DFT results

Formula & Symmetry & Theory & Density-of-states mass of the electrons in HSE06 [mₑ] \\
\hline
MgO & - & HSE06 with spin-orbit coupling where it matters, at 300 K & 0.36 \\
rhombohedral CdAl$_{2}$O$_{4}$ & R$\bar{3}$m & HSE06 with spin-orbit coupling where it matters, at 300 K & 0.33 \\